Calculated properties

We ran DFT-HSE06 on the lanthanum gallium selenide LaGaSe2 (space group Pm) and found that its calculated smallest valence-to-conduction band separation at the same k-point is 1.74 eV.
When Mn7(PO4)6 (space group P-1) is calculated with DFT-r2SCAN, the mass density is 3.72 g cm⁻³, the formation energy with respect to competing phases is 5 meV atom⁻¹ and the atomisation energy per atom is 5.30 eV per atom.
We ran DFT-r2SCAN on the zirconium niobium silicide ZrNbSi (space group Pnma) and found that its cell volume per atom is 18.1 Å^3/atom.
We ran optB86b-vdW on Li5NCl2 (space group R-3m) and found that its total magnetic moment per atom is 0.00 μB/atom.
When the platinum indium germanide Pt7InGe2 (space group I4/mmm) is calculated with isotropic Eliashberg theory in r²SCAN, the superconducting critical temperature Tc (isotropic Migdal–Eliashberg, r2SCAN) is 0.0 K.
We ran DFT-r2SCAN on the (001) facet of calcium scandium platinum phosphide Ca2ScPt7P3 (space group I-4m2) and found that its surface energy γ is 1.30 J m⁻².
When the lithium lanthanum selenide LiLa3Se4 (space group Cmmm) is calculated with r²SCAN+rVV10, the total magnetic moment per atom is 0.00 μB/atom.
When the thallium titanium tantalum oxide TlTiTaO5 (space group Pnma) is calculated with r²SCANh, of the electrons alone, at long wavelengths, the birefringence magnitude is 0.087 and the index of refraction (n) is 2.158.
When Zn3MnFe8O16 (space group P-4m2) is calculated with HSE06, on the structure from r²SCAN+U, the electronic contribution to the dielectric constant is 4.90.
When the (110) surface of Bi2Ru2O7 (space group Fd-3m) is calculated with DFT-PBEsol, the surface energy γ is 1.07 J m⁻².
We ran DFT-r2SCAN on Pt5Ge2 (space group C2/c) and found that its mass density is 16.40 g cm⁻³, its formation energy with respect to competing phases is 3 meV atom⁻¹, its atomisation energy per atom is 5.53 eV per atom and its N(EF) is 0.47 per eV per atom.
We ran r²SCAN, with independent particles on the scandium carbide ScC (space group I4/mmm) and found that its optical constant k of the film at 193 nm is 1.83, its film refractive index at 193 nm is 1.56 and its thickness giving an optical density (OD) of 3 at a wavelength of 193 nm is 59 nm.
We ran r²SCAN, at 300 K with vibrations on the gadolinium nickel carbide GdNiC2 (space group Amm2) and found that its equilibrium volume at 300 K (r2SCAN + phonons) is 12.57 Å^3/atom.
We ran r²SCAN+rVV10 on RbSbF6 (space group R-3) and found that its total magnetic moment per atom is 0.00 μB/atom.
When yellow-phase PbRbI3 is calculated with HSE06+D3, the calculated smallest valence-to-conduction band separation at the same k-point is 3.18 eV, the mass density is 5.50 g cm⁻³ and the formation energy with respect to competing phases is -11 meV atom⁻¹.
We ran DFT-HSE06 on Cu2SrGeS4 (space group I-42m) and found that its calculated smallest valence-to-conduction band separation at the same k-point is 1.87 eV.
We ran DFT-HSE06 on the lithium copper antimonide Li2CuSb (space group F-43m) and found that its calculated VBM–CBM gap is 0.94 eV.
We ran r²SCAN+rVV10 on Th2AsTe (space group R-3m) and found that its total magnetic moment per atom is 0.00 μB/atom.
When NiAsS (space group P213) is calculated with Meep, on r²SCAN, the wire grid polarizer contrast ratio at 248 nm is 26.7 dB and the WGP transmission T (λ = 248 nm) is 44 %.
We ran r²SCAN, for the best-conducting or the mean polarisation on Sb4PTe7 (space group P-3m1) (remark: above a zero of ε1 at 0.23 eV that is too damped to count) and found that its lowest plasmon energy ħω_p (highest-conductivity or averaged polarization) is 16.77 eV.
When Ti2GeSi (space group P2_1/m) is calculated with isotropic Eliashberg theory in r²SCAN, the superconducting transition temperature from isotropic Eliashberg theory is 0.0 K.
When intermetallic Ba5Ag2Bi (space group I4/mcm) is calculated with DFT-r2SCAN, the formation energy per atom is -0.49 eV per atom.
When the titanium germanide Ti2Ge (space group P6_3/mmc) is calculated with r²SCAN+rVV10, the maximum local magnetic moment is 0.39 μ_B, the saturation magnetization is 0.00 T, the magnitude of the spin polarisation of the Fermi-level density of states is 0.00 % and the energy gain of the FM state over the most stable alternative spin configuration is -6 meV per magnetic atom.
When CdZn4O5 (space group P3m1) (temperature: 300, mass of: Cd, mass: 24.3) is calculated with Boltzmann equation in the hybrid HSE06, with Cd's mass set to 24.3, the orientationally averaged κph at T = 300 K from the BTE with HSE06 force constants and an artificial mass for one element is 21.84 W m⁻¹ K⁻¹, the largest principal value of the HSE06 BTE lattice thermal conductivity tensor at 300 K after mass substitution on one element is 25.08 W m⁻¹ K⁻¹, the smallest eigenvalue of κ_lat (HSE06, phonon BTE, T = 300 K, one element's mass altered) is 15.36 W m⁻¹ K⁻¹, the phonon thermal conductivity anisotropy (highest/lowest direction) at 300 K from the Boltzmann equation in HSE06, with mass substitution on one element is 1.63, the average κL without isotope scattering at 300 K (HSE06 BTE, one element's mass modified) is 23.20 W m⁻¹ K⁻¹ and the mean frequency-normalised phonon broadening at 300 K from HSE06 Boltzmann transport with one element's atomic mass artificially changed is 1.23 %.